{"formula": "ZnFe4F12", "sg": "C2/m", "xc": "r2SCAN+U", "average Zn Bader charge [e]": 1.51, "average Fe Bader charge [e]": 1.89, "average F Bader charge [e]": -0.76}
{"formula": "K2Mn3I8", "sg": "C2/m", "xc": "r2SCAN+U+rVV10", "average K Bader charge [e]": 0.84, "average Mn Bader charge [e]": 1.23, "average I Bader charge [e]": -0.67}
{"formula": "La3Rh4In2", "sg": "C2/m", "xc": "r2SCAN", "average La Bader charge [e]": 1.40, "average Rh Bader charge [e]": -1.08, "average In Bader charge [e]": 0.07}
{"formula": "Mg3HfCu8", "sg": "P3m1", "xc": "r2SCAN", "average Mg Bader charge [e]": 1.57, "average Hf Bader charge [e]": 1.37, "average Cu Bader charge [e]": -0.76}
{"formula": "Ti2VFe5B2", "sg": "P4/mbm", "xc": "r2SCAN", "average Ti Bader charge [e]": 1.47, "average V Bader charge [e]": 0.90, "average Fe Bader charge [e]": -0.48, "average B Bader charge [e]": -0.72}
{"formula": "RhPt7B3", "sg": "Cm", "xc": "r2SCAN", "average Rh Bader charge [e]": 0.07, "average Pt Bader charge [e]": -0.19, "average B Bader charge [e]": 0.42}
{"formula": "YAuSnTe3", "sg": "P21/m", "xc": "r2SCAN+rVV10", "average Y Bader charge [e]": 1.82, "average Au Bader charge [e]": -0.35, "average Sn Bader charge [e]": 0.82, "average Te Bader charge [e]": -0.76}
{"formula": "Zr3MnRh2", "sg": "Cmmm", "xc": "r2SCAN", "average Zr Bader charge [e]": 1.38, "average Mn Bader charge [e]": -0.74, "average Rh Bader charge [e]": -1.71}
{"formula": "Zn6Ga5", "sg": "C2/m", "xc": "r2SCAN", "average Zn Bader charge [e]": 0.00, "average Ga Bader charge [e]": 0.00}
{"formula": "Sc8P3NS4", "sg": "R-3m", "xc": "r2SCAN", "average Sc Bader charge [e]": 1.69, "average P Bader charge [e]": -1.87, "average N Bader charge [e]": -2.00, "average S Bader charge [e]": -1.49}
{"formula": "TlCeCu2F8", "sg": "I422", "xc": "r2SCAN+U", "average Tl Bader charge [e]": 0.91, "average Ce Bader charge [e]": 2.46, "average Cu Bader charge [e]": 1.35, "average F Bader charge [e]": -0.76}
{"formula": "Na4I3Br", "sg": "P2/c", "xc": "r2SCAN+rVV10", "average Na Bader charge [e]": 0.87, "average I Bader charge [e]": -0.86, "average Br Bader charge [e]": -0.89}
{"formula": "CaGa4", "sg": "I4/mmm", "xc": "r2SCAN", "average Ca Bader charge [e]": 1.41, "average Ga Bader charge [e]": -0.35}
{"formula": "C6H8AgN3O2", "sg": "P2_1", "xc": "r2SCAN+rVV10", "average Ag Bader charge [e]": 0.54, "average C Bader charge [e]": 0.66, "average O Bader charge [e]": -1.29, "average N Bader charge [e]": -1.26, "average H Bader charge [e]": 0.23}
{"formula": "Zr2PtBe2", "sg": "P4/mbm", "xc": "r2SCAN", "average Zr Bader charge [e]": 1.42, "average Pt Bader charge [e]": -2.93}
{"formula": "YRuSn2", "sg": "Cmcm", "xc": "r2SCAN", "average Y Bader charge [e]": 1.66, "average Ru Bader charge [e]": -1.18, "average Sn Bader charge [e]": -0.24}
{"formula": "AgSbSBr2", "sg": "Cmcm", "xc": "r2SCAN+rVV10", "average Ag Bader charge [e]": 0.51, "average Sb Bader charge [e]": 1.32, "average S Bader charge [e]": -0.76, "average Br Bader charge [e]": -0.54}
{"formula": "Mn4Co8Ga3Al", "sg": "R-3m", "xc": "r2SCAN", "average Mn Bader charge [e]": 0.50, "average Co Bader charge [e]": -0.55, "average Ga Bader charge [e]": 0.18, "average Al Bader charge [e]": 1.89}
{"formula": "Sr2Ir3AgSn4", "sg": "P-4m2", "xc": "r2SCAN", "average Sr Bader charge [e]": 1.43, "average Ir Bader charge [e]": -1.37, "average Ag Bader charge [e]": -0.34, "average Sn Bader charge [e]": 0.40}
{"formula": "CsTlWBr6", "sg": "P-31c", "xc": "r2SCAN+U+rVV10", "average Cs Bader charge [e]": 0.86, "average Tl Bader charge [e]": 0.72, "average W Bader charge [e]": 1.86, "average Br Bader charge [e]": -0.57}
{"formula": "PbTeF6", "sg": "P21/c", "xc": "r2SCAN", "average Pb Bader charge [e]": 1.66, "average Te Bader charge [e]": 2.79, "average F Bader charge [e]": -0.74}
{"formula": "La3MnSi2", "sg": "Pnma", "xc": "r2SCAN", "average La Bader charge [e]": 1.23, "average Mn Bader charge [e]": -0.15, "average Si Bader charge [e]": -1.77}
{"formula": "Y2Ni5Zn12", "sg": "R-3m", "xc": "r2SCAN", "average Y Bader charge [e]": 1.68, "average Ni Bader charge [e]": -0.37, "average Zn Bader charge [e]": -0.13}
{"formula": "Rb4Cd3Br10", "sg": "I4/mmm", "xc": "r2SCAN+rVV10", "average Rb Bader charge [e]": 0.88, "average Cd Bader charge [e]": 1.09, "average Br Bader charge [e]": -0.68}